compound & space group & system & theory & remark & result \\
\hline
bixbyite In2O3 & No. 206 & hydrogen interstitial defect neighboring a carbon dopant on an oxygen site, in its lowest form at each charge & r2SCAN meta-GGA & not checked against measurements & relaxation volume (charge +1, Fermi level at the valence band top) 9.0 Å³; relaxation volume (charge +1, Fermi level at the conduction band bottom) 14.5 Å³; slope of the formation energy with tensile biaxial strain in the (001) plane (charge +1, Fermi level at the valence band top, minimum over orientations) -191 meV/%; slope of the formation energy with tensile biaxial strain in the (001) plane (charge +1, Fermi level at the valence band top, maximum over orientations) 84 meV/%; slope of the formation energy with tensile strain under uniaxial stress along [110] (charge +1, Fermi level at the valence band top, minimum over orientations) -120 meV/%; slope of the formation energy with tensile strain under uniaxial stress along [110] (charge +1, Fermi level at the valence band top, maximum over orientations) 42 meV/% \\
rs-AlN with 8.33 cation% In & - & stress-free, one quasi-random Al44In4N48 cell & HSE06 on r2SCAN+rVV10 geometries & this method missed its lab check & calculated band gap (counting any defect levels) 5.46 eV \\
gas-phase reaction InMe2(NEtMe) → InMe2(NHMe) + C2H4 & - & - & ωB97M-V//PBE0-D3(BJ) & not checked against measurements & reaction enthalpy at 298 K 78.1 kJ/mol; Gibbs energy of reaction at 298 K and 1 bar 29 kJ/mol; Gibbs energy of reaction at 500 K and 1 bar -6 kJ/mol; Gibbs energy of reaction at 700 K and 1 bar -41 kJ/mol \\
gaseous SnH2(NMe2)2 & - & name: bis(dimethylamido)dihydridotin & ωB97M-V without VV10//ωB97X-D3(BJ) & not checked against measurements & mean static electronic polarizability 16.5 Å³ \\
one Co atom on suspended single-layer 1H-MoTe2 with two vertically aligned Te vacancies, one per face & - & - & r2SCAN+rVV10 & not checked against measurements; assumes that the spin changes freely; leaving the opening costs more & barrier to pass through the sheet from where it lands 0.47 eV \\
polar orthorhombic (Pca21) Hf0.5Zr0.5O2 with Sr on 3.12% of the cation sites and compensating vacancies on 1.56% of the O sites & - & (111) film at -1% biaxial strain, one quasi-random Zr16Hf15SrO63 cell & DFT-LDA & not checked against measurements & mean static permittivity (at fixed strain) 22.5; static permittivity normal to the film (at fixed strain) 23.3; mean optical permittivity 5.28; static permittivity along the long axis a (at fixed strain) 19.7; static permittivity along b (at fixed strain) 23.8; static permittivity along the polar axis c (at fixed strain) 24.0 \\
zinc blende Ge0.5Si0.5 & No. 216 & palladium dopant on a germanium site, ordered model, neutral, 1e20 defects/cm³ & r2SCAN + T-matrix and Boltzmann transport & this method missed its lab check; rough, as its electronic state depends on the k-points; the real, disordered material conducts heat much less well; rough, as an atom is too loosely held to be harmonic & mean phonon-defect scattering rate from the force-constant change alone (0.5 THz) 10 ns⁻¹; mean phonon-defect scattering rate from the force-constant change alone (1 THz) 140 ns⁻¹; mean phonon-defect scattering rate from the force-constant change alone (1.5 THz) 40 ns⁻¹; mean phonon-defect scattering rate from the force-constant change alone (2 THz) 93 ns⁻¹; mean phonon-defect scattering rate from the force-constant change alone (3 THz) 76 ns⁻¹; mean phonon-defect scattering rate from the force-constant change alone (4 THz) 77 ns⁻¹ \\
sodium and scandium co-doped zinc blende ZnO, 4.17 at.% Na and 4.17 at.% Sc on the cation sublattice & - & stress-free, one quasi-random Zn44Na2Sc2O48 cell & HSE06 on r2SCAN+rVV10 geometries & this method missed its lab check & calculated band gap (counting any defect levels) 2.17 eV \\
amorphous In-Ga oxide (In:Ga = 3:1) & - & O atom (bonded to 2 In and 1 Ga; 3.43 Å from the defect) at interstitial H (charge -1; as a hydroxyl; nearest metals In at 2.6 Å, Ga at 2.8 Å, Ga at 2.8 Å, In at 2.9 Å and Ga at 3.0 Å) & r2SCAN meta-GGA & such values missed their lab check; a learned potential made the glass; it may ionize in a larger cell; metals trap two of the electrons, and in HSE06 such forms are almost never as stable as charge +1; the sign means little, as η is near 1 & quadrupole coupling C_Q of ¹⁷O 4.05 MHz; field-gradient asymmetry η 0.91 \\
R-stacked bilayer WSe2 halfway between the AbA BcB and AbA CaC stackings & - & sites lettered from the bottom, anions in capitals, doped by two symmetric gates, carriers at 300 K, atoms held fixed & r2SCAN+rVV10 & not checked against measurements & electronic free energy relative to AbA BcB stacking with 3×10¹³ holes per cm² 15.17 meV per unit cell; electronic free energy relative to AbA BcB stacking with 1×10¹³ holes per cm² 14.72 meV per unit cell; electronic free energy relative to AbA BcB stacking with 0.3×10¹³ holes per cm² 14.49 meV per unit cell; electronic free energy relative to AbA BcB stacking with no carriers 14.38 meV per unit cell; electronic free energy relative to AbA BcB stacking with 0.3×10¹³ electrons per cm² 14.39 meV per unit cell; electronic free energy relative to AbA BcB stacking with 1×10¹³ electrons per cm² 14.38 meV per unit cell \\
Na single atom on defective free-standing 1H-TaS2 monolayer with one missing Ta atom & - & - & RPBE on rev-vdW-DF2 geometries & the same calculation in r2SCAN+rVV10 missed its lab check & binding energy (at its deepest site, against the free atom, positive if bound) 2.95 eV; energy relative to the free atom (at the transition state for passing through) -2.14 eV; energy relative to an adatom on the pristine sheet (at its deepest site) -0.26 eV; energy relative to an adatom on the pristine sheet (at the transition state for passing through) 0.56 eV \\
polar orthorhombic (Pca21) ZrO2 with Y on 12.5% of the cation sites and W on 6.25% of the cation sites & - & stress-free, one quasi-random Zr26Y4W2O64 cell, single domain, axis 1 the long one and 3 along the polarization as counted from fluorite & DFT-LDA & not checked against measurements & elastic constant C44 81 GPa; elastic constant C55 81 GPa; elastic constant C66 113 GPa \\
clean Mo(110) & - & reaction MoO2(acac)2 → MoO(acac)2* + O* (MoO2(acac)2 = bis(acetylacetonato)dioxomolybdenum) at a full inhibitor layer of aniline (bound by aniline → C6H6N* + ½ H2; 2.6 per nm²), 1.54 nm² cell, gas at 10 Pa & transition-state theory on rev-vdW-DF2//r2SCAN+rVV10 & not checked against measurements; from a constrained structure, not a true saddle; the product can fall back, so it assumes a further step that takes 1 s; with estimated vibrations & log10 of the net rate per site in s⁻¹, ignoring competing reactions (150 °C) -5.0; log10 of the net rate per site in s⁻¹, ignoring competing reactions (250 °C) -5.1; log10 of the net rate per site in s⁻¹, ignoring competing reactions (350 °C) -6.3 \\
surface reaction NbCl5* + SiH3* ⟶ NbCl4* + SiH3Cl* on the Si-terminated NbSi2(10-12) slab & - & - & RPBE//rev-vdW-DF2 & this method puts whole depositions too far uphill & reaction energy (each species adsorbed separately) -0.14 eV \\
amorphous InGaZnO4 & - & O atom (bonded to 3 In and 1 Zn; 3.64 Å from the defect) at interstitial H (charge -1; as a hydroxyl; nearest metals Ga at 2.3 Å, Ga at 2.4 Å, Zn at 2.4 Å, In at 2.6 Å and Zn at 2.7 Å) & LAK on r2SCAN geometries & such values missed their lab check; a learned potential made the glass; it may ionize in a larger cell; metals trap two of the electrons, and in HSE06 such forms are almost never as stable as charge +1; includes a lasting rearrangement of the glass; the sign means little, as η is near 1 & quadrupole coupling C_Q of ¹⁷O -2.44 MHz \\
Cl-terminated Ge(001)-(2×1) & - & reaction H2(g) + Cl* → H* + HCl(g) (exchange with a surface group; the two bonds swap partners) at a surface Sn atom next to Ge, 2.56 nm² cell & transition-state theory on RPBE//r2SCAN+rVV10 & not checked against measurements & log10 of the rate of crossing the barrier in s⁻¹ (from the gas at 1 Torr, per free site, 300 °C) -11.1; log10 of the rate of crossing the barrier in s⁻¹ (from the gas at 1 Torr, per free site, 400 °C) -8.8; log10 of the rate of crossing the barrier in s⁻¹ (from the gas at 1 Torr, per free site, 500 °C) -7.2 \\
an isolated pair of neutral He and Re atoms & - & lowest electronic state found, relative to the separate atoms & scalar-relativistic PBE0 & not checked against measurements; lacks spin-orbit coupling, which matters here & interaction energy (1.2 Å apart) 8.417 eV; interaction energy (1.3 Å apart) 5.695 eV; interaction energy (1.4 Å apart) 4.125 eV; interaction energy (1.5 Å apart) 3.262 eV; interaction energy (1.6 Å apart) 2.404 eV; interaction energy (1.8 Å apart) 1.408 eV \\
slab model of the orthorhombic Pca21 HfO2 (001) surface (free-standing, 8 cation layers) & - & polar axis c, in-plane lattice relaxed, with areas as cut, bare, faces named by its polarization as cut & HSE06 on r2SCAN+rVV10 geometries & not checked against measurements & energy of the crystal that it was cut from relative to the bulk monoclinic (P21/c) phase 72.4 meV per cation \\
amorphous phase of In-Ga-Zn-O with 10:1:1 cation stoichiometry & - & In atom (neighbours O at 1.97, 2.09, 2.10, 2.23 and 2.33 Å; nearest metal In at 3.13 Å; 2.97 Å from the defect) at interstitial H (charge 0; as H on metal; nearest metals Zn at 1.8 Å, In at 2.4 Å, Ga at 2.7 Å, In at 3.0 Å and Ga at 3.1 Å) & LAK on r2SCAN geometries & a learned potential made the glass; this form is never the stable one in HSE06 & net s spin on the atom (in its PAW sphere) -0.001 electrons; net p spin on the atom (in its PAW sphere) -0.002 electrons; net d spin on the atom (in its PAW sphere) -0.001 electrons \\
B-doped wurtzite GaN with B on 4.17% of cation sites & - & (0001) film at +1% biaxial strain, one quasi-random Ga46B2N48 cell, uniform polarization reversal through the layered hexagonal structure & r2SCAN meta-GGA & the same calculation in r2SCAN+rVV10 missed its lab check; real films switch at far lower fields & intrinsic coercive field from the path's steepest slope (forward) 39.9 MV/cm; intrinsic coercive field from the path's steepest slope (backward) 39.8 MV/cm \\
amorphous HfSiO4 & - & reaction Si-O + H2 → Si-H + H-O of one molecule with one Si-O bond, at one 1.65 Å bond picked as typical, with the attacked Si bonded to 4 O, and the leaving O to 1 Si and 2 Hf at angles of 95° and 127° to the bond & r2SCAN+rVV10 & barely checked against measurements; a learned potential made the glass; other bonds change too; probably about 0.2 eV too low, to judge by coupled cluster on molecules; the search is unsure in glasses with a metal; a higher saddle may lie on the way & transition-state energy (relative to the free gas and the empty glass) 2.58 eV; activation barrier (from the molecule's lowest state beside the bond) 2.66 eV \\
clean NiSi(010) surface (indexed in Pnma with b as the shortest axis) & - & Pt atom (bonded to 4 C, and to Si of the surface) of intact adsorbed Pt(MeCp)Me3, coverage 0.89 per nm² & r2SCAN ΔSCF on r2SCAN+rVV10 geometries & not checked against measurements; the thin slab distorts; the surface is metastable, as it has a lower form; partly dissociated, with a bond stretched by over 18%; at best metastable, as a reacted form is lower; less sure for a transition metal in a compound & core-level Pt 4f7/2 binding-energy shift (relative to Pt bonded to 8 C in gaseous Pt(MeCp)Me3, after adding the adsorbate-free surface's work function) -1.21 eV; initial-state part of the Pt 4f7/2 shift (relative to Pt bonded to 8 C in gaseous Pt(MeCp)Me3, after adding the adsorbate-free surface's work function) 1.11 eV; final-state (screening) part of the Pt 4f7/2 shift (relative to Pt bonded to 8 C in gaseous Pt(MeCp)Me3, after adding the adsorbate-free surface's work function) -2.32 eV \\
the reaction cyclo[CCH(O)CH2CH2CHCH]* + O* → cyclo[CCH(O)CH2CHCHCH]* + OH* on Ru(10-11) & - & - & RPBE//rev-vdW-DF2 & not checked against measurements & reaction energy (each species adsorbed separately) 0.28 eV \\
one N atom filling a single Ni vacancy 3.8 Å beneath the Si-terminated (111) facet of NiSi2 & - & N relaxes off the site & RPBE on rescaled rev-vdW-DF2 geometries & the same calculation in rev-vdW-DF2 missed its lab check on pure metals; a whole plane shifted sideways, so it may depend on the slab's size & substitution energy (N taken from gaseous NH3 minus 3/2 H2, Ni returned to ferromagnetic solid Ni) 3.50 eV \\
breaking of the Si-N bond by NH2O⁻(aq) in SiN_x modeled as the cluster Si(NHSiH3)2F-NHSiH3 & - & 3 further explicit waters, etchant at 1 mol/L, associative path & PBE0-D3(BJ)/SMD//B3LYP-D4 & this method missed its lab check; in ωB97M-V/SMD it lies below a neighboring minimum, so is no barrier from that side & Gibbs energy of the second transition state relative to the separated reactants (H transfer, 25 °C) 26.3 kJ/mol \\
rutile (O2Ti) & - & hydrogen interstitial defect, charge 0, spin 1/2, about C1 symmetry, nucleus: Ti with 6 O at 1.91 to 2.00 Å, 3.5 Å from the atom with the most spin & PBEsol on HSE06 geometries & hardly checked against measurements for such a metal; much of the isotropic part may be the PAW potential's error; the orbital term is left out, and may be large & isotropic ⁴⁷Ti hyperfine coupling a -1.08 MHz \\
dissociation of gas-phase MoBr2(CO)2⁺ into MoBr(CO)2⁺ and Br & - & - & ωB97M-V//ωB97X-D3(BJ) & not checked against measurements; a ground state's spin is unsure & dissociation energy at 0 K 2.83 eV \\
isolated neutral Sr–Sn diatomic system & - & lowest electronic state found, relative to the separate atoms & scalar-relativistic ωB97M-V & not checked against measurements & interaction energy (0.7 Å apart) 963.0 eV; interaction energy (0.8 Å apart) 581.7 eV; interaction energy (0.9 Å apart) 360.2 eV; interaction energy (1 Å apart) 232.3 eV; interaction energy (1.1 Å apart) 155.1 eV; interaction energy (1.2 Å apart) 106.0 eV \\
amorphous Si3N4 with 4.3×10¹⁴ cm⁻² NH2 and 4.3×10¹⁴ cm⁻² NH & - & reaction CH3O3S* + H2 → MeSO3H + H* at a full inhibitor layer of methanesulfonic acid (bound by MeSO3H + NH2* → CH3SO3* + NH3; 3.4 per nm²), 1.16 nm² cell, gas at 10 Pa & transition-state theory on optB88-vdW//r2SCAN+rVV10 & r2SCAN+rVV10 missed its lab check on layers' densities and losses; its edge-sharing tetrahedra may be unusually reactive; one patch of a glass that a learned potential made; the loss may only thin the layer; the slab has a lower form & log10 of the net rate per site in s⁻¹, ignoring competing reactions (150 °C) -24.2; log10 of the net rate per site in s⁻¹, ignoring competing reactions (250 °C) -19.2; log10 of the net rate per site in s⁻¹, ignoring competing reactions (350 °C) -15.8; log10 of the net rate per site in s⁻¹, ignoring competing reactions (450 °C) -13.3 \\
diamond cubic Si & Fd-3m & interstitial O next to interstitial O, charge 0, Cs symmetry, atom: the other of the defect's two O, with 2 Si as neighbours & r2SCAN meta-GGA & - & single-atom (Einstein) wavenumber (stiffest axis, with all other atoms held) 915 cm-1; single-atom (Einstein) wavenumber (middle axis, with all other atoms held) 460 cm-1; single-atom (Einstein) wavenumber (softest axis, with all other atoms held) 183 cm-1 \\
amorphous Al2O3 with 7.2 OH per nm² & - & MoO2Cl2 adsorbed on a full inhibitor layer of iodoethane (bound by EtI + H* → C2H5* + HI; 4.5 per nm²), 1.11 nm² cell & ωB97M-V//r2SCAN+rVV10 & not checked against measurements; one patch of a glass that a learned potential made; the slab has a lower form & molecular adsorption energy (negative if bound) -1.07 eV \\
missing O atom with F added, near the boundary of amorphous HfO2 on amorphous In2O3 & - & 6.5 Å into the amorphous In2O3 from interface 1 & HSE06 hybrid DFT & one site in one model & net spin moment (charge state +1) 0.00 μB; length of the F atom's shortest bond, to In (charge state +1) 2.26 Å; intrinsic atomic orbital (IAO) charge of the F atom (charge state +1) -0.53 e \\